- hafnium oxide [Pca21, orthorhombic], W-on-Hf substitution (WHf): r²SCAN QTAIM charge of the W atom with the defect in the -4 charge state 0.95 e
- cubic boron arsenide [F-43m, cubic], W-on-B substitution (WB): r²SCAN QTAIM charge of the W atom with the defect in the +1 charge state 0.89 e, QTAIM charge of the W atom with the defect in the 0 charge state 0.82 e, QTAIM charge of the W atom with the defect in the -1 charge state 0.74 e, QTAIM charge of the W atom with the defect in the -2 charge state 0.68 e